Relaxed structures from a DFT study of interstitial Pd at the perfect 60° dislocation in Si (Fd-3m)

They can include metastable forms and reference structures, such as a clean host or a free molecule. Learned potentials proposed many of the starting structures, and made any amorphous part.

The defect in the dipole's cell (PdSi576), relaxed in r2SCAN:
577
Lattice="18.2425 -18.9558 -1.0481 21.6862 18.9558 0.6063 0 0 15.3992" pbc="T T T"
Si 23.814 -0.402 -0.189
Si 25.958 0.437 -0.214
Si 17.618 -2.761 -0.063
Si 19.829 -16.201 0.008
Si 22.113 -15.404 0.021
Si 20.042 -6.722 0.049
Si 22.251 -5.927 0.047
Si 15.471 -3.597 0.006
Si 22.078 -3.562 -0.039
Si 24.278 -2.741 -0.027
Si 15.518 -15.404 0.065
Si 15.652 -13.061 0.134
Si 22.273 -13.036 0.07
Si 24.546 -12.275 0.11
Si 17.854 -12.24 0.087
Si 17.892 -9.884 0.105
Si 24.584 -9.883 0.107
Si 20.1 -9.083 0.08
Si 13.497 -6.833 0.144
Si 26.818 -6.664 0.117
Si 15.638 -5.95 0.086
Si 28.79 -3.418 0.084
Si 11.298 -3.179 0.141
Si 13.539 -9.151 0.174
Si 26.837 -9.084 0.165
Si 29.077 -5.804 0.179
Si 11.34 -9.882 0.341
Si 10.894 -0.931 0.33
Si 31.74 -2.515 0.424
Si 32.373 -0.235 0.442
Si 9.127 -6.142 0.48
Si 38.809 -0.424 0.511
Si 34.612 0.471 0.51
Si 6.913 -6.785 0.603
Si 9.143 -3.856 0.586
Si 34.994 2.785 0.73
Si 4.994 -2.746 0.754
Si 30.813 3.837 0.893
Si 33.028 6.768 0.879
Si 5.441 -0.411 0.967
Si 7.714 0.311 1.036
Si 1.157 0.412 0.972
Si 30.813 6.124 1.002
Pd 29.698 -1.514 1.133
Si 29.038 0.901 1.085
Si 8.404 2.621 1.132
Si 28.598 9.865 1.14
Si 28.662 3.155 1.34
Si 10.844 3.293 1.341
Si 10.843 5.746 1.295
Si 26.443 6.809 1.333
Si 13.089 9.064 1.313
Si 26.401 9.129 1.306
Si 24.305 13.066 1.348
Si 17.678 5.914 1.433
Si 24.299 5.932 1.394
Si 13.096 6.638 1.359
Si 19.89 6.71 1.431
Si 19.838 9.073 1.402
Si 15.345 9.867 1.375
Si 22.05 9.876 1.376
Si 22.099 12.236 1.396
Si 15.394 12.262 1.374
Si 17.67 13.025 1.415
Si 24.463 15.418 1.418
Si 15.623 2.727 1.494
Si 22.31 2.748 1.54
Si 17.831 3.548 1.514
Si 24.462 3.578 1.472
Si 17.846 15.393 1.466
Si 20.13 16.19 1.475
Si 13.974 -0.456 1.674
Si 20.534 -0.412 1.725
Si 27.156 -0.314 1.738
Si 16.112 0.39 1.662
Si 22.712 0.406 1.731
Si 18.769 -15.398 1.947
Si 18.743 -3.568 1.879
Si 14.372 -2.807 1.925
Si 20.924 -2.76 1.869
Si 16.535 -16.233 1.971
Si 18.932 -13.038 2.002
Si 21.169 -12.24 1.997
Si 21.214 -9.874 2.006
Si 16.793 -9.098 2.036
Si 23.449 -9.087 2.023
Si 16.733 -6.744 2.012
Si 23.404 -6.709 1.985
Si 18.916 -5.929 1.967
Si 25.634 -5.893 2.023
Si 12.361 -3.908 2.045
Si 25.437 -3.512 1.962
Si 27.66 -2.685 2.034
Si 14.577 -12.262 2.068
Si 14.609 -9.925 2.095
Si 27.974 -9.917 2.109
Si 30.235 -6.611 2.138
Si 12.433 -6.19 2.121
Si 32.531 -5.867 2.246
Si 10.236 -9.163 2.304
Si 32.729 -3.482 2.325
Si 31.206 0.687 2.252
Si 10.228 -6.863 2.365
Si 35.049 -2.755 2.375
Si 35.536 -0.416 2.442
Si 8.125 -2.95 2.546
Si 37.798 0.384 2.462
Si 5.865 -5.964 2.551
Si 5.94 -3.637 2.647
Si 33.958 3.612 2.675
Si 10.847 -0.898 2.774
Si 31.748 2.932 2.77
Si 34.056 5.943 2.777
Si 2.199 -0.398 2.898
Si 4.486 0.405 2.936
Si 8.57 -0.669 2.957
Si 4.958 2.743 2.994
Si 29.719 6.826 2.976
Si 29.698 9.129 3.036
Si 7.304 3.466 3.059
Si 7.422 5.857 3.092
Si 27.556 6.037 3.237
Si 9.71 6.602 3.196
Si 11.966 9.908 3.219
Si 25.311 9.931 3.225
Si 12.151 2.627 3.321
Si 14.288 5.879 3.305
Si 16.522 6.695 3.345
Si 23.193 6.725 3.317
Si 16.484 9.075 3.31
Si 23.139 9.08 3.294
Si 18.723 9.861 3.326
Si 18.777 12.23 3.337
Si 25.346 12.258 3.259
Si 21.018 13.029 3.332
Si 25.56 2.79 3.414
Si 14.397 3.497 3.383
Si 21.176 3.558 3.446
Si 27.652 3.708 3.369
Si 21.008 5.917 3.362
Si 21.199 15.389 3.391
Si 23.441 16.219 3.372
Si 12.689 0.308 3.502
Si 18.992 2.75 3.461
Si 17.219 -0.422 3.629
Si 19.382 0.403 3.621
Si 23.921 -0.388 3.68
Si 26.097 0.482 3.682
Si 22.07 -3.557 3.826
Si 17.626 -2.765 3.795
Si 19.832 -16.196 3.862
Si 15.475 -15.428 3.901
Si 22.112 -15.394 3.872
Si 22.275 -13.029 3.92
Si 17.842 -12.251 3.935
Si 20.097 -9.086 3.93
Si 20.042 -6.722 3.897
Si 15.637 -5.955 3.941
Si 22.252 -5.924 3.898
Si 15.482 -3.601 3.851
Si 11.219 -2.999 3.854
Si 24.27 -2.739 3.858
Si 15.633 -13.075 3.973
Si 24.547 -12.266 3.958
Si 17.886 -9.891 3.955
Si 24.591 -9.875 3.955
Si 26.846 -9.076 4.014
Si 13.51 -6.872 4.049
Si 26.831 -6.652 3.968
Si 29.086 -5.773 4.035
Si 29.066 -3.333 3.969
Si 13.543 -9.182 4.053
Si 11.337 -9.903 4.197
Si 31.52 -2.639 4.188
Si 32.088 -0.304 4.207
Si 9.136 -6.097 4.318
Si 34.427 0.415 4.328
Si 6.923 -6.758 4.444
Si 9.135 -3.798 4.41
Si 38.828 -0.428 4.373
Si 5.019 -2.748 4.621
Si 34.934 2.739 4.564
Si 33.017 6.745 4.738
Si 1.151 0.419 4.821
Si 30.805 3.788 4.774
Si 5.542 -0.423 4.858
Si 30.803 6.086 4.864
Si 7.885 0.29 4.974
Si 8.437 2.627 4.993
Si 28.601 9.89 4.983
Si 10.85 5.751 5.149
Si 26.429 6.85 5.128
Si 26.397 9.162 5.125
Si 10.86 3.301 5.199
Si 24.299 5.94 5.238
Si 13.1 6.64 5.21
Si 13.091 9.065 5.165
Si 15.348 9.864 5.228
Si 22.051 9.876 5.227
Si 22.101 12.237 5.248
Si 15.397 12.257 5.227
Si 24.311 13.061 5.21
Si 15.611 2.727 5.341
Si 28.722 2.978 5.325
Si 24.45 3.585 5.327
Si 17.674 5.911 5.284
Si 19.888 6.707 5.284
Si 19.838 9.072 5.253
Si 17.674 13.019 5.267
Si 17.874 15.384 5.335
Si 24.478 15.416 5.282
Si 20.147 16.186 5.336
Si 22.301 2.755 5.384
Si 17.826 3.543 5.364
Si 13.841 -0.501 5.496
Si 16.007 0.379 5.496
Si 22.711 0.413 5.547
Si 20.546 -0.411 5.556
Si 18.742 -3.572 5.737
Si 20.918 -2.76 5.726
Si 27.253 -0.323 5.674
Si 16.513 -16.232 5.812
Si 18.756 -15.402 5.794
Si 21.167 -12.241 5.847
Si 23.41 -6.705 5.835
Si 18.923 -5.93 5.818
Si 12.288 -3.738 5.807
Si 25.531 -3.509 5.791
Si 14.372 -2.809 5.762
Si 27.786 -2.644 5.85
Si 18.927 -13.041 5.852
Si 14.595 -12.275 5.923
Si 21.215 -9.873 5.856
Si 16.798 -9.096 5.887
Si 23.453 -9.085 5.872
Si 16.741 -6.742 5.862
Si 12.385 -6.063 5.937
Si 25.644 -5.891 5.873
Si 14.627 -9.95 5.955
Si 27.975 -9.915 5.96
Si 30.231 -6.616 5.986
Si 10.239 -9.144 6.145
Si 32.52 -5.868 6.093
Si 32.643 -3.476 6.13
Si 10.219 -6.841 6.205
Si 34.996 -2.754 6.195
Si 35.477 -0.418 6.25
Si 31.382 0.654 6.218
Si 37.764 0.386 6.288
Si 5.883 -5.959 6.406
Si 8.188 -2.95 6.419
Si 29.101 0.877 6.402
Si 5.985 -3.629 6.511
Si 34.005 3.625 6.535
Si 31.819 2.937 6.634
Si 34.075 5.951 6.63
Si 2.182 -0.395 6.731
Si 4.449 0.417 6.748
Si 4.959 2.748 6.836
Si 29.708 6.85 6.815
Si 8.773 -0.726 6.914
Si 7.305 3.481 6.9
Si 7.422 5.867 6.938
Si 29.701 9.15 6.876
Si 9.71 6.607 7.045
Si 27.575 3.888 7.131
Si 27.505 6.171 7.057
Si 23.144 9.082 7.145
Si 11.965 9.907 7.071
Si 25.329 9.907 7.084
Si 25.365 12.244 7.114
Si 12.153 2.596 7.18
Si 14.394 3.486 7.237
Si 14.284 5.872 7.157
Si 21.015 5.916 7.213
Si 16.518 6.69 7.196
Si 23.201 6.728 7.168
Si 16.482 9.07 7.161
Si 18.721 9.857 7.178
Si 18.774 12.225 7.19
Si 21.015 13.024 7.184
Si 21.2 15.384 7.249
Si 23.432 16.222 7.219
Si 18.994 2.751 7.311
Si 25.562 2.792 7.252
Si 21.179 3.557 7.299
Si 17.215 -0.417 7.443
Si 12.752 0.281 7.425
Si 23.821 -0.401 7.512
Si 19.391 0.403 7.45
Si 25.962 0.441 7.499
Si 17.609 -2.76 7.638
Si 19.829 -16.201 7.708
Si 22.114 -15.402 7.721
Si 20.043 -6.723 7.748
Si 22.253 -5.925 7.746
Si 15.464 -3.597 7.706
Si 22.096 -3.56 7.662
Si 24.306 -2.739 7.679
Si 15.487 -15.432 7.765
Si 15.638 -13.081 7.833
Si 22.276 -13.033 7.77
Si 24.55 -12.27 7.81
Si 17.843 -12.25 7.787
Si 17.888 -9.891 7.805
Si 24.593 -9.875 7.807
Si 20.098 -9.086 7.78
Si 13.496 -6.833 7.843
Si 26.84 -6.647 7.818
Si 15.636 -5.949 7.785
Si 29.094 -3.303 7.834
Si 11.297 -3.179 7.84
Si 13.538 -9.15 7.873
Si 26.849 -9.073 7.865
Si 29.095 -5.757 7.883
Si 11.339 -9.88 8.041
Si 10.895 -0.931 8.03
Si 31.541 -2.631 8.057
Si 32.237 -0.322 8.143
Si 9.127 -6.141 8.18
Si 38.806 -0.425 8.212
Si 34.513 0.399 8.215
Si 6.913 -6.783 8.302
Si 9.143 -3.855 8.285
Si 34.954 2.735 8.427
Si 4.998 -2.748 8.456
Si 30.798 3.843 8.593
Si 33.026 6.771 8.578
Si 5.444 -0.412 8.667
Si 7.716 0.311 8.736
Si 1.156 0.412 8.673
Si 30.811 6.128 8.699
Si 29.052 0.91 8.849
Si 8.406 2.621 8.832
Si 28.597 9.868 8.839
Si 28.644 3.159 9.033
Si 10.845 3.292 9.041
Si 10.844 5.745 8.995
Si 26.439 6.816 9.034
Si 13.089 9.061 9.015
Si 26.399 9.134 9.006
Si 24.306 13.063 9.049
Si 17.677 5.915 9.134
Si 24.297 5.934 9.093
Si 13.097 6.636 9.059
Si 19.89 6.71 9.132
Si 19.839 9.073 9.103
Si 15.345 9.865 9.076
Si 22.051 9.874 9.077
Si 22.1 12.234 9.097
Si 15.391 12.26 9.076
Si 17.667 13.022 9.115
Si 24.468 15.415 9.121
Si 15.623 2.727 9.194
Si 22.308 2.749 9.239
Si 17.83 3.55 9.215
Si 24.459 3.581 9.172
Si 17.835 15.391 9.17
Si 20.124 16.188 9.178
Si 13.973 -0.455 9.373
Si 20.532 -0.411 9.421
Si 27.184 -0.295 9.447
Si 16.112 0.39 9.361
Si 22.709 0.407 9.426
Si 18.763 -15.399 9.644
Si 18.74 -3.569 9.573
Si 25.532 -3.498 9.636
Si 14.368 -2.806 9.626
Si 20.919 -2.761 9.557
Si 16.528 -16.236 9.667
Si 18.931 -13.038 9.7
Si 21.169 -12.238 9.695
Si 21.218 -9.87 9.704
Si 16.793 -9.098 9.735
Si 23.455 -9.081 9.721
Si 16.732 -6.745 9.71
Si 23.414 -6.701 9.682
Si 18.915 -5.929 9.664
Si 25.648 -5.883 9.718
Si 12.359 -3.907 9.746
Si 27.777 -2.61 9.69
Si 14.577 -12.261 9.766
Si 14.61 -9.925 9.794
Si 27.974 -9.92 9.809
Si 30.228 -6.619 9.834
Si 12.433 -6.189 9.821
Si 32.517 -5.875 9.949
Si 10.235 -9.161 10.003
Si 32.634 -3.488 9.997
Si 31.177 0.714 9.965
Si 10.228 -6.862 10.065
Si 34.989 -2.759 10.056
Si 35.511 -0.429 10.135
Si 8.128 -2.951 10.246
Si 37.781 0.381 10.154
Si 5.866 -5.965 10.252
Si 5.943 -3.638 10.349
Si 33.962 3.616 10.369
Si 10.848 -0.898 10.475
Si 31.757 2.939 10.459
Si 34.058 5.946 10.473
Si 2.203 -0.4 10.595
Si 4.488 0.405 10.634
Si 8.572 -0.669 10.657
Si 4.96 2.743 10.692
Si 29.717 6.83 10.673
Si 29.697 9.132 10.734
Si 7.304 3.466 10.758
Si 7.422 5.857 10.791
Si 27.552 6.046 10.939
Si 9.71 6.6 10.896
Si 11.963 9.903 10.919
Si 25.312 9.93 10.928
Si 12.151 2.627 11.021
Si 14.288 5.878 11.005
Si 16.522 6.696 11.046
Si 23.193 6.725 11.018
Si 16.482 9.077 11.012
Si 23.139 9.079 10.995
Si 18.723 9.861 11.027
Si 18.774 12.229 11.038
Si 25.347 12.257 10.96
Si 21.017 13.027 11.032
Si 25.56 2.794 11.113
Si 14.398 3.495 11.083
Si 21.176 3.558 11.146
Si 27.648 3.721 11.062
Si 21.008 5.916 11.063
Si 21.197 15.388 11.09
Si 23.441 16.218 11.071
Si 12.69 0.308 11.202
Si 18.992 2.75 11.16
Si 17.218 -0.422 11.327
Si 19.381 0.402 11.319
Si 23.913 -0.39 11.372
Si 26.084 0.483 11.372
Si 15.482 -3.601 11.549
Si 22.075 -3.558 11.499
Si 17.626 -2.766 11.491
Si 24.278 -2.742 11.51
Si 19.831 -16.196 11.556
Si 15.474 -15.43 11.599
Si 22.111 -15.394 11.568
Si 22.274 -13.029 11.618
Si 17.842 -12.251 11.633
Si 20.097 -9.087 11.627
Si 20.041 -6.722 11.593
Si 15.637 -5.955 11.64
Si 22.251 -5.925 11.591
Si 11.22 -2.999 11.556
Si 15.633 -13.076 11.67
Si 24.547 -12.266 11.656
Si 17.886 -9.891 11.652
Si 24.59 -9.875 11.654
Si 26.846 -9.076 11.713
Si 13.51 -6.871 11.747
Si 26.832 -6.652 11.665
Si 29.083 -5.764 11.727
Si 29.062 -3.316 11.673
Si 13.543 -9.181 11.752
Si 11.337 -9.902 11.895
Si 31.495 -2.628 11.905
Si 32.074 -0.296 11.906
Si 9.136 -6.097 12.018
Si 34.42 0.412 12.024
Si 6.923 -6.759 12.145
Si 9.136 -3.798 12.111
Si 38.826 -0.43 12.06
Si 5.02 -2.748 12.32
Si 34.932 2.738 12.259
Si 33.017 6.746 12.434
Si 1.15 0.418 12.512
Si 30.807 3.791 12.465
Si 5.543 -0.423 12.557
Si 30.803 6.088 12.559
Si 7.885 0.29 12.674
Si 8.437 2.626 12.692
Si 28.601 9.888 12.684
Si 10.849 5.75 12.849
Si 26.431 6.849 12.833
Si 26.398 9.161 12.829
Si 10.859 3.3 12.899
Si 24.3 5.939 12.939
Si 13.1 6.637 12.909
Si 13.091 9.061 12.863
Si 15.344 9.869 12.93
Si 22.051 9.875 12.928
Si 22.101 12.236 12.948
Si 15.389 12.265 12.933
Si 24.311 13.061 12.91
Si 15.612 2.726 13.042
Si 28.725 2.973 13.006
Si 24.452 3.584 13.027
Si 17.675 5.91 12.984
Si 19.888 6.707 12.984
Si 19.838 9.072 12.953
Si 17.667 13.02 12.966
Si 17.843 15.387 13.018
Si 24.479 15.416 12.981
Si 20.127 16.186 13.024
Si 22.303 2.753 13.083
Si 17.827 3.542 13.065
Si 13.842 -0.501 13.196
Si 16.008 0.378 13.196
Si 22.707 0.41 13.244
Si 20.544 -0.413 13.253
Si 18.747 -3.572 13.429
Si 20.926 -2.761 13.411
Si 27.236 -0.333 13.356
Si 16.519 -16.23 13.508
Si 18.759 -15.402 13.491
Si 18.927 -13.041 13.55
Si 21.166 -12.243 13.546
Si 23.4 -6.714 13.532
Si 18.924 -5.93 13.516
Si 12.29 -3.739 13.508
Si 25.458 -3.524 13.458
Si 14.375 -2.81 13.462
Si 27.676 -2.671 13.493
Si 14.598 -12.271 13.621
Si 21.211 -9.876 13.554
Si 16.8 -9.094 13.585
Si 23.448 -9.092 13.57
Si 16.742 -6.74 13.561
Si 12.385 -6.064 13.637
Si 25.63 -5.901 13.565
Si 14.629 -9.947 13.653
Si 27.973 -9.915 13.659
Si 30.229 -6.618 13.677
Si 10.24 -9.146 13.845
Si 32.513 -5.852 13.802
Si 32.637 -3.454 13.841
Si 10.22 -6.843 13.905
Si 34.995 -2.749 13.895
Si 35.496 -0.413 13.939
Si 31.401 0.664 13.924
Si 37.778 0.385 13.978
Si 5.883 -5.959 14.107
Si 8.187 -2.95 14.119
Si 29.108 0.861 14.056
Si 5.985 -3.629 14.212
Si 34.013 3.633 14.231
Si 31.826 2.947 14.324
Si 34.077 5.957 14.327
Si 2.178 -0.395 14.427
Si 4.446 0.417 14.445
Si 4.957 2.748 14.534
Si 29.711 6.844 14.515
Si 8.772 -0.726 14.615
Si 7.303 3.48 14.599
Si 7.42 5.867 14.636
Si 29.701 9.145 14.577
Si 9.709 6.607 14.744
Si 27.587 3.87 14.829
Si 27.51 6.157 14.758
Si 23.144 9.081 14.845
Si 11.964 9.905 14.766
Si 25.329 9.907 14.786
Si 25.365 12.245 14.815
Si 12.153 2.595 14.88
Si 14.394 3.486 14.937
Si 14.284 5.871 14.857
Si 21.016 5.915 14.913
Si 16.518 6.69 14.895
Si 23.202 6.728 14.869
Si 16.481 9.07 14.86
Si 18.72 9.859 14.877
Si 18.773 12.227 14.887
Si 21.013 13.026 14.881
Si 21.191 15.386 14.938
Si 23.426 16.224 14.913
Si 18.996 2.749 15.01
Si 25.564 2.788 14.952
Si 21.181 3.555 14.999
Si 17.217 -0.418 15.144
Si 12.753 0.281 15.124
Si 19.393 0.401 15.151
